Computed values

| Crystal | Symmetry | Case | Method | Remark | Specific surface energy [J/m^2] | measured |
|---|---|---|---|---|---|---|
| zinc-blende indium antimonide(110) surface | No. 216 | 9.2 Å film | GGA-PBEsol | - | 0.4 | - |
| AlPb | C2/m | (100) surface, 21.1 Å film | MACE-MPA-0 (machine-learned potential) | - | 0.4 | - |
| PtGe4(101) surface | No. 125 | 7.6 Å film | AM05 | doubtful: it includes the strain energy of another functional's geometry | 0.6 | - |
| Mn2CoAu(110) surface | No. 123 | 6.3 Å film | SevenNet-0 (machine-learned potential) | not the ground state | 1.1 | - |
| ordered PbS0.5Se0.5(11-20) surface | No. 166 | 4.2 Å film | GGA-PBEsol | - | 0.3 | - |
| InGa2As3(100) surface | No. 119 | 6.2 Å film | PET-OMAD-S (machine-learned potential) | - | 0.6 | - |
| ordered Ta0.25Nb0.75(110) surface | No. 225 | 6.9 Å film | WC | doubtful: it includes the strain energy of another functional's geometry | 2.4 | - |
| titanium dioxide(B) | - | (100) face, 11.7 Å film | Buckingham (force field) | - | 1.2 | TiO2 (rutile, P42/mnm): mean surface energy = 2.2 J/m² (anhydrous surface) |
| Al5PAs3Sb | Cm | (010) surface, 8.1 Å film | DFT-LDA | doubtful: it includes the strain energy of another functional's geometry | 0.9 | - |
| hexagonal close-packed zinc(10-10) surface | - | 6.8 Å film | MACE-MPA-0 (machine-learned potential) | - | 0.6 | Zn (P63/mmc): mean surface energy = 0.83 J/m² (solid at melting point) |
| herzenbergite (tin monosulfide) | - | (010) face, 4.0 Å film | DFT-LDA | - | 0.5 | - |
| MgCdZnO3(11-20) surface | No. 156 | 7.8 Å film | GGA-PBE | - | 1.2 | - |
| Ni2MnFe(110) surface | No. 123 | 3.7 Å film | PET-OMat-S (machine-learned potential) | - | 2.1 | - |
| ZrTi2N3(001) surface | No. 71 | 4.6 Å film | PET-OMAD-S (machine-learned potential) | - | 3.3 | - |
| K2PdAs2(100) surface | No. 63 | 6.6 Å film | r²SCAN | doubtful: it includes the strain energy of another functional's geometry | 0.2 | - |
| CuBS2 | I-42d | (110) surface, 5.3 Å film | revTPSS | doubtful: it includes the strain energy of another functional's geometry | 0.2 | - |
| ordered In0.5Al0.5N(010) surface | No. 33 | 13.3 Å film | PET-MAD-S 1.6 (machine-learned potential) | - | 1.9 | - |
| In2GaAlAs4 | Cm | (010) surface, 8.3 Å film | GGA-PBEsol | - | 0.6 | - |
| PtPdGeSi(010) surface | No. 26 | 6.1 Å film | MS2 | doubtful: it includes the strain energy of another functional's geometry | 1.8 | - |
| thortveitite-type indium germanate(110) surface | No. 12 | 10.5 Å film | DFT-LDA | doubtful: it includes the strain energy of another functional's geometry | 1.2 | - |
| HgGaAlO4(11-20) surface | No. 160 | 7.8 Å film | MACE-MPA-0 (machine-learned potential) | - | 0.1 | - |
| RuCo3Ni2(11-20) surface | No. 156 | 6.3 Å film | PET-OMat-S (machine-learned potential) | - | 2.5 | - |
| TiMoRe2 | Fm-3m | (110) surface, 11.0 Å film | GGA-PBE | - | 3.0 | - |
| nickel disilicide (NiSi2) | No. 140 | (100) face, 8.2 Å film | GGA-PBE | doubtful: it includes the strain energy of another functional's geometry | 1.2 | - |
| SnSi4C3Ge2(11-20) surface | No. 160 | 5.3 Å film | SevenNet-0 (machine-learned potential) | - | 0.6 | - |
| Au2CuSn3(10-10) surface | No. 164 | 7.4 Å film | r²SCAN | doubtful: it includes the strain energy of another functional's geometry | 0.7 | - |
| CuPt-ordered GaAlAs2 | R3m | (11-20) surface, 10.2 Å film | PET-OMat-S (machine-learned potential) | - | 0.6 | - |
| MnTe2 | Pa-3 | (001) surface, 6.3 Å film | PET-OMat-S (machine-learned potential) | - | 0.3 | - |
| stishovite (silica) | No. 136 | (100) face, 6.4 Å film | non-SCC DFTB (tight binding) | - | 0.9 | SiO2 (amorphous): mean surface energy = 0.259 J/m² (296 K, heat of solution) |
| titanium monoselenide (TiSe) | No. 62 | (001) face, 9.3 Å film | SevenNet-0 (machine-learned potential) | - | 0.7 | - |
| TiNbCu2(100) surface | No. 10 | 4.8 Å film | GGA-PBEsol | - | 2.4 | - |
| cadmium antimonide (CdSb) | No. 61 | (100) face, 12.8 Å film | PBEsol+D3(BJ) | doubtful: it includes the strain energy of another functional's geometry | 0.7 | - |